Simulation summary

NiNa2O2 [Cmc2_1] by r²SCAN+U → largest shear thickness coupling k2 4.2 %, largest clamped film e31f 0.39 C/m², largest harvesting figure 2.7 GPa
ErFe3(BO3)4 [R32] by r²SCAN+U and HSE06 → largest shear thickness coupling k2 8.2 %, largest clamped film e31f 1.34 C/m², largest harvesting figure 15.5 GPa
digallium trisulfide [Cm] by r²SCAN+rVV10 and r²SCAN → largest shear thickness coupling k2 4.2 %, largest clamped film e31f 0.23 C/m², largest harvesting figure 0.86 GPa
CaMnSe2O8 [I-4m2] by r²SCAN+U and HSE06 → largest shear thickness coupling k2 4.7 %, largest clamped film e31f 0.53 C/m², largest harvesting figure 3.1 GPa
defect chalcopyrite CdIn2Se4 [I-4] by r²SCAN+rVV10 and r²SCAN → largest shear thickness coupling k2 2.8 %, largest clamped film e31f 0.27 C/m², largest harvesting figure 0.79 GPa
alpha-boric oxide [P3_121] by r2SCAN → largest shear thickness coupling k2 1.5 %, largest clamped film e31f 0.27 C/m², largest harvesting figure 1.7 GPa
La(HCO2)3 [R3m] by r2SCAN → largest shear thickness coupling k2 4.7 %, largest clamped film e31f 0.41 C/m², largest harvesting figure 2.2 GPa
MoZnTeO6 [P2_12_12] by r²SCAN+rVV10 and r²SCAN → largest shear thickness coupling k2 0.2 %, largest clamped film e31f 0.14 C/m², largest harvesting figure 0.1 GPa